Computed values

r2SCAN meta-GGA gives interstitial O near the interface of amorphous HfO2 on amorphous InGa3Zn2O8 (2.5 Å into the amorphous HfO2 from interface 1, bonded to 2 Hf + 1 O at charge +2, bonded to 3 Hf + 1 Zn at charge -2) (remark: one site in one model; the glass itself may hold the carrier; includes a wider rearrangement of the stack; the defect moves or rebonds away from this site; the same calculation in HSE06 missed its lab check) a thermodynamic transition level ε(0/-2) relative to the valence band maximum of amorphous InGa3Zn2O8 of 1.49 eV.